DFT results

C in Fd-3m (under a constant hydrostatic pressure of 4 GPa, in tension along [100], other stresses relaxed, stress and strain counted from the hydrostatic state) was studied in r²SCAN (remark: past the first instability in r2SCAN), where its shortest C–C bond length at peak stress among bonds present in the unstrained crystal equals 1.77 Å and its largest separation of initially neighboring carbon atoms at the highest stress reached equals 1.77 Å.
Within r2SCAN+rVV10, COS adsorbed on TiN(111) terminated by a NH monolayer that continues the N sublattice (coverage 1.08 per nm², intact) (remark: an idealized termination; at best metastable, as a reacted form is lower in r2SCAN+rVV10) is found to have a shortest adsorbate-surface O(ads)···H(surf) contact (non-bonded) of 2.41 Å, a largest change in d(C–O) from the free to the adsorbed molecule of 0.001 Å and a largest change in d(S–C) from the free to the adsorbed molecule of 0.001 Å.
Al on N's site in a stack of amorphous HfO2 and amorphous SiO2 between TiN(001) electrodes with 1.7 more O per nm² (2.3 Å from the electrode's outer plane at interface 1 (with the amorphous HfO2), at a site bonded to 5 Ti, 8.6×10¹³ per cm²) was studied in GGA-PBEsol (remark: one site in one model; the defect moves or rebonds away from this site; includes another atom's leaving its site), where its charge state of the Al atom by Bader charge partitioning equals 2.43 e.
Within scalar-relativistic r2SCAN, the Mg–In pair (neutral atoms, isolated) (lowest electronic state found, spin-unrestricted) is found to have a number of excess majority-spin electrons at a distance of 0.5 Å of 1, a number of excess majority-spin electrons at a distance of 0.6 Å of 1, a number of excess majority-spin electrons at a distance of 0.7 Å of 1, a number of excess majority-spin electrons at a distance of 0.8 Å of 1, a number of excess majority-spin electrons at a distance of 0.9 Å of 3 and a number of excess majority-spin electrons at a distance of 1 Å of 3.
Within CCSD(T) with measured sublimation enthalpies and rev-vdW-DF2's formation energy of the solid, the reaction Ni(PF3)4(g) + Al(C2H5)3(g) → NiAl(s) + 4 PF3(g) + 3 C2H4(g) + 3/2 H2(g) is found to have a reaction enthalpy at 298 K of 2.83 eV.
Within HSE, the (F_C + V_Si) complex in 4H-silicon carbide in P6_3mc, #186 (4H polytype, charge 0, spin 1/2, on the hexagonal site of C and the quasi-cubic site of Si, about C1 symmetry, nucleus: Si with 4 C at 1.83 to 1.90 Å, 1.83 Å from the atom with the most spin, the highest in isotropic coupling's size of 3 such) (remark: the isotropic part lacks core polarization) is found to have an isotropic HFCC of ²⁹Si of 32.6 MHz and a ²⁹Si dipolar hyperfine coupling T (A∥ = a_iso + 2T) of 0.97 MHz.
Within r2SCAN on HSE06 geometries, the (Al_Si + V_N) complex in sinoite (disilicon dinitride oxide) (charge +1, spin 1/2, about C1 symmetry, nucleus: Al with 1 O at 1.67 Å and 2 N at 1.78 Å, part of the defect, 3.67 Å from the atom with the most spin) (remark: this charge is never the stable one; not fully relaxed) is found to have an aluminum-27 nuclear quadrupole coupling eQV_zz/h of 29.3 MHz and a net unpaired spin inside the atomic Voronoi polyhedron of 0.014 electrons.
Within PBE0-D3(BJ)/SMD//B3LYP-D4, the aqueous cleavage of the Sc-N bond of Sc(OH)2(H2O)-NHSc(OH)2(H2O) (a cluster model of ScN) by HF (3 further explicit waters, etchant at 1 mol/L, a path on which the metal first binds the new group) (remark: this method missed its lab check; the metal has fewer neighbors than in many solids, so may react far more easily than its film; the metal may hold too few waters; ωB97M-V's barriers on metals are below measured ones; forms with a further bridge, which can be much lower, were left out) is found to have a ΔG‡ at 25 °C (maximum rise in G from the reactants or any prior minimum) of 52.6 kJ/mol and a log10 of the Eyring rate constant per bond (s⁻¹) at 25 °C and 1 M etchant of 3.6.